Simulation summary

## Sr15LuCu31PdO32 (space group Pm)
B3LYP results
density: 5.30 g/cc
E_hull (compound itself excluded from the hull): 20 meV per atom